With r²SCAN+rVV10, we obtain for a (0 0 1) slab of TaTiO4 (No. 14) (10.1 Å thick film) a conduction band minimum below the vacuum level of 3.99 eV.

With DFT (r2SCAN), we obtain for a (0 0 1) slab of RhSbS (No. 198) (12.0 Å thick film) a conduction band minimum below the vacuum level of 4.62 eV.

With DFT-PBEsol, we obtain for a (010) slab of Li2FrAs (~14 Å thick, indexed on the ordered crystal's axes, outermost Li replaced by In) a conduction band minimum below the vacuum level of 3.30 eV.

Calculations on a (0 1 0) slab of Ti2Te3 (No. 12) (7.5 Å thick film) with DFT-PBEsol yield a conduction band minimum below the vacuum level of 4.30 eV.

With DFT (r2SCAN), we obtain for a (1 1 0) slab of Ta2Sr2O7 (No. 12) (16.7 Å thick film) a conduction band minimum below the vacuum level of 1.75 eV.

Calculations on a (11-20) slab of Sn2SrAs2 (No. 166) (8.4 Å thick film) with HISS+SOC yield a conduction band minimum below the vacuum level of 3.52 eV.

With EV93, we obtain for a (1 0 0) slab of TiZrO4 (No. 113) (7.1 Å thick film) a conduction band minimum below the vacuum level of 4.20 eV.

Calculations on a (1 1 0) slab of PtSr2H6 (No. 64) (5.1 Å thick film) with DFT-PBEsol yield a conduction band minimum below the vacuum level of 1.98 eV.

Calculations on a (0 0 1) slab of anticotunnite Li2O (8.7 Å thick film) with hybrid DFT (HSE06) yield a conduction band minimum below the vacuum level of 0.85 eV.

With DFT-PBEsol, we obtain for the (010) surface of SrScCuTe3 (P21/m) (10.5 Å film) a conduction band minimum below the vacuum level of 4.05 eV.

With r²SCAN+D3(BJ), we obtain for a 2D sheet of PdPt3Se8 (No. 166) (1-layer) a conduction band minimum below the vacuum level of 4.83 eV.

With hybrid DFT (HSE06), we obtain for the (110) surface of YAlO3 (Pmc21) (11.8 Å film) a conduction band minimum below the vacuum level of 1.81 eV.